Calculated properties

Formula & Space group & System & Method & Remark & E$_{surf}$ [J m-2] & measured \\
\hline
CuZr$_2$Ge$_4$ (0 0 1) & Cmcm & 3.8 Å thick & PBEsol & - & 1.57 & - \\
AgAu$_2$ (1 0 0) & Pnma & 11.6 Å thick & r2SCAN & - & 1.11 & - \\
Fe$_5$Mn$_2$ (0 0 1) & P$\bar{1}$ & 12.3 Å thick & PET-OMat-S (machine-learned potential) & - & 2.57 & - \\
Rb$_5$H$_3$Cl$_2$ (0 1 0) & C2/m & 4.3 Å thick & PBEsol & doubtful: the cells may differ in a second way, such as a distortion that only some of them made, so their differences needn't come from the stated change & 0.16 & - \\
Pt$_4$Co$_2$Fe$_3$ (0 0 1) & C2/m & 15.0 Å thick & EAM (force field) & - & 2.67 & - \\
SrKSb (10$\bar{1}$0) & P6$_3$/mmc & 15.0 Å thick & SCAN+rVV10 & doubtful: it includes the strain energy of another functional's geometry & 0.99 & - \\
Mo$_4$V (1 0 0) & C2/m & 12.6 Å thick & r2SCAN+SOC & - & 3.09 & - \\
vanadium (V) & Im$\bar{3}$m & (10$\bar{1}$1) face, 10.2 Å thick & r2SCAN & - & 2.63 & V (bcc, Im-3m): mean surface energy = 2.5 J/m² \\
MgLaAgIn & F-43m & (110) surface, 10.3 Å film & r2SCAN & - & 0.86 & - \\
Cu3O2F2 & P21/c & (010) surface, 6.0 Å film & r2SCAN & - & 0.79 & - \\
Al$_2$Ta$_3$ (1 0 0) & P4/mbm & 13.8 Å thick & MACE-MPA-0 (machine-learned potential) & - & 2.33 & - \\
ZnMoO4 & P2/c & (110) surface, 3.6 Å film & PBEsol & - & 0.60 & - \\
VScSb (1 0 0) & Pnma & 10.7 Å thick & MACE-MPA-0 (machine-learned potential) & - & 1.57 & - \\
Ti$_5$Te$_4$ (1 0 1) & I4/m & 6.9 Å thick & PET-OMat-S (machine-learned potential) & - & 0.99 & - \\
Ga$_2$Tb (11$\bar{2}$0) & P6/mmm & 4.2 Å thick & optPBE-vdW & doubtful: it includes the strain energy of another functional's geometry & 1.15 & - \\
Sn$_6$CuAu$_2$Ni$_3$ (11$\bar{2}$0) & P$\bar{3}$1m & 10.6 Å thick & r2SCAN & - & 0.98 & - \\
AlAu$_2$ (1 1 0) & Fm$\bar{3}$m & 8.5 Å thick & PBEsol & - & 1.01 & - \\
copper bismuth oxide (Bi$_2$CuO$_4$) & I4/mmm & (1 0 0) face, 9.8 Å thick & r2SCAN+SOC & doubtful: it includes the strain energy of another functional's geometry & 0.69 & - \\
MnCo & Pmma & (100) surface, 5.8 Å film & r2SCAN & doubtful & 1.17 & - \\
V4Cr2Mn3 & P-3m1 & (10-10) surface, 13.9 Å film & HSEsol & doubtful: it includes the strain energy of another functional's geometry & 3.95 & - \\
thallium aluminum molybdate (TlAlMo$_2$O$_8$) & P$\bar{3}$m1 & (10$\bar{1}$0) face, 4.8 Å thick & LDA & doubtful: it includes the strain energy of another functional's geometry & 1.97 & - \\
Co$_4$ZrP$_2$ (0 0 1) & P4$_2$/mnm & 3.5 Å thick & r2SCAN & doubtful & 2.14 & - \\
WV$_2$ (10$\bar{1}$0) & P6$_3$/mmc & 12.7 Å thick & PBEsol & - & 3.18 & - \\
tetragonal barium tungstate (0 0 1) & - & 12.5 Å thick & rSCAN & doubtful: it includes the strain energy of another functional's geometry & 0.44 & - \\
Al$_2$ZnBa$_2$ (0 1 0) & Immm & 13.7 Å thick & LDA & doubtful: it includes the strain energy of another functional's geometry & 0.74 & - \\
ordered Ba0.5Ca0.5O(010) & Pnma & thickness t = 5.5 Å & r2SCAN & - & 0.96 & - \\
B2 PtSc (1 1 0) & Pm$\bar{3}$m & 6.9 Å thick & HSE06 & doubtful: it includes the strain energy of another functional's geometry & 1.31 & - \\
AlCu$_2$IrSc$_4$ (10$\bar{1}$0) & R$\bar{3}$m & 6.6 Å thick & HISS & doubtful: it includes the strain energy of another functional's geometry & 1.69 & - \\
ZrPo & P63/mmc & (10-10) surface, 16.3 Å film & HSE03 & doubtful: it includes the strain energy of another functional's geometry & 0.64 & - \\
CsNaTe & P4/nmm & (100) surface, 10.5 Å film & LDA & doubtful: it includes the strain energy of another functional's geometry & 0.30 & - \\
Mn2Fe3Pt2Ni3 & P4mm & (110) surface, 7.3 Å film & HSEsol & not the ground state; doubtful: it includes the strain energy of another functional's geometry & 2.04 & - \\
Sn$_2$Pb$_3$Se$_2$Te$_3$ (1 1 0) & C2/m & 8.3 Å thick & HSE06 & doubtful: it includes the strain energy of another functional's geometry & 0.28 & - \\